formula; case; functional; remark; result
CH2CCCH adsorbed on the Rh(211) surface; -; RPBE//rev-vdW-DF2; the same calculation in rev-vdW-DF2 missed its lab check; formation energy relative to CH4(g) and H2(g) 5.23 eV
O adatom on Ir(111) precovered with 5.8 CO per nm²; A = 1.03 nm²; rev-vdW-DF2; this method missed its lab check on clean surfaces; "formation energy relative to H2O(g) and H2(g) 0.49 eV; weakening of adsorption relative to the clean surface (positive if weaker) 0.05 eV"
interstitial F in amorphous In-Ga oxide (In:Ga = 1:2); at a site where it rests at charge -1 as a fluoride ion, with F bonded to Ga at 2.01 Å, Ga at 2.05 Å, Fermi level at the conduction band minimum, against ½F2; hybrid DFT (HSE06); "a learned potential made the glass; not checked against measurements; one site in one model"; energy required to form the defect in charge state -1 -3.25 eV
V_N defect in the interface region of Si3N4 on Si(001); 0.3 Å into a-Si3N4 from interface 1, 3 Si neighbors (E_F = E_VBM of Si, μ set by N2 molecules); HISS; "one site in one model; the defect moves or rebonds away from this site; not checked against measurements"; formation energy of the -1 charge state 4.15 eV
interstitial H in amorphous In-Ga oxide (In:Ga = 1:1); mean over 7 sites with 2 In around the site, Fermi level at the conduction band minimum, against ½H2; hybrid DFT (HSE06); "a learned potential made the glass; not checked against measurements"; formation energy E_form at net charge -1, using only hydride-type structures at net charge -1 1.03 eV
Co(CH3NC(CH3)NCH2)(Me-amd) adsorbed on Co(0001); Me-amd: N,N'-dimethylacetamidinate; r2SCAN+rVV10//rev-vdW-DF2; "the same calculation in rev-vdW-DF2 missed its lab check; its magnetic state may differ from rev-vdW-DF2's"; reaction energy to form it from solid cobalt and gaseous CH4, NH3 and H2 9.06 eV
Cl_O in a-Ga2O3; O position with first-shell Ga at 1.83, 1.91, 1.92 Å in the undefected host, E_F at the CB minimum, (1/2)Cl2 and (1/2)O2 as energy references; hybrid DFT (HSE06); "a learned potential made the glass; not checked against measurements; one site in one model"; energy required to form the defect in charge state +1 3.21 eV
Me-amd adsorbed on Co/Si-terminated CoSi(100); Me-amd: N,N'-dimethylacetamidinate; optB88-vdW//rev-vdW-DF2; the same calculation in rev-vdW-DF2 missed its lab check; formation energy relative to CH4(g), NH3(g) and H2(g) 2.27 eV
N_O in a-InGaZnO4; n-type limit (E_F at the CBM), chemical potentials set by ½N2 and ½O2, original first shell of the O site: Ga at 1.82 Å, In at 2.10 and 2.11 Å; HISS; "a learned potential made the glass; not checked against measurements, and a related check on crystals missed; a single hole may be bound too weakly; one site in one model"; energy required to form the defect in charge state 0 4.58 eV
O_i defect in amorphous In-Ga-Zn oxide, cation ratio In:Ga:Zn = 2:3:1; at a site where it rests at charge 0 as a peroxide ion, with O bonded to In at 2.12 Å, In at 2.19 Å, and O bonded to Ga at 2.00 Å, Ga at 2.03 Å, Fermi level at the conduction band minimum, against ½O2; DD-PBE0; "a learned potential made the glass; not checked against measurements, and a related check on crystals missed; a single hole may be bound too weakly; one site in one model"; energy required to form the defect in charge state -1 -0.24 eV
Ta(N(CH3)2)3 adsorbed on N-terminated ε-TaN(10-11); -; r2SCAN+rVV10//rev-vdW-DF2; the same calculation in rev-vdW-DF2 missed its lab check; reaction energy to form it from solid tantalum and gaseous CH4, NH3 and H2 2.07 eV
fluorine substituting for oxygen in amorphous indium gallium zinc oxide (In:Ga:Zn = 1:3:2); n-type limit (E_F at the CBM), chemical potentials set by ½F2 and ½O2, original first shell of the O site: Ga at 1.87 Å, In at 2.07 and 2.07 Å; DD-PBE0; "a learned potential made the glass; not checked against measurements; one site in one model; the ion has left its site, so it's more like an interstitial near a neutral vacancy"; energy required to form the defect in charge state -1 -0.44 eV